crystal & symmetry & theory & volume [Å³ per atom] \\
\hline
Sr2AgMg & P2_1/m & WC & 33.3 \\